## (110)-oriented NiYB4 surface (space group I4/mmm), top layer B, then B and Y
r²SCAN results
vacuum work function: 3.9 eV

## (001)-oriented AgMg4Ca surface (space group Pmma), top layer Ca, then 2 Mg
r²SCAN results
vacuum work function: 3.1 eV

## (021)-oriented NiNbTe5 surface (space group Cmcm), top layer Te, then Nb (out of NbTe) and Te
r2SCAN+rVV10 results
vacuum work function: 4.8 eV

## (10-10)-oriented PbAgPr surface (space group P6_3mc), top layer a half-occupied layer of Pr, then AgPb
r²SCAN results
vacuum work function: 2.3 eV

## (110)-oriented In7Pt3 surface (space group Im-3m), top layer Pt, then In
r²SCAN results
vacuum work function: 4.4 eV

## (11-21)-oriented ErLiGe surface (space group P-62m), top layer a half-occupied layer of Li, then Ge
r²SCAN results
vacuum work function: 3.3 eV

## (110)-oriented Al20V2La surface (space group Fd-3m), top layer a half-occupied layer of VAl, then 2 Al
r²SCAN results
vacuum work function: 4.3 eV

## (01-12)-oriented BiIn5 surface (space group R32), top layer In, then In and In
r²SCAN results
vacuum work function: 4.0 eV

## (11-23)-oriented Al7Au3Ca surface (space group R-3c), top layer Ca, then Al
r²SCAN results
vacuum work function: 3.7 eV

## (001)-oriented Mn2Sc2GeSiC surface (space group Cm), top layer Ge, then Sc
r²SCAN results
vacuum work function: 4.4 eV

## TaNb2B4 (space group Immm), (011) surface, ending in B over B and B
r²SCAN results
vacuum work function: 5.4 eV

## (001)-oriented Y6Si2TeSe3 surface (space group C2/m), top layer Te, then Y
r2SCAN+rVV10 results
vacuum work function: 4.3 eV

## BaZnGa2Si (space group Imm2), (101) surface, ending in half a plane of Ba over Ga
r²SCAN results
vacuum work function: 2.5 eV

## (110)-oriented B20 SnRh surface, top layer Sn, then SnRh
r²SCAN results
vacuum work function: 4.7 eV

## (001)-oriented Ni2SrAs2 surface (space group I4/mmm), top layer As, then 2 Ni
r²SCAN results
vacuum work function: 4.8 eV

## (10-11)-oriented Al3Co2Fe3 surface (space group R3m), top layer Al, then Co, Al, Fe and Al
r²SCAN results
vacuum work function: 4.3 eV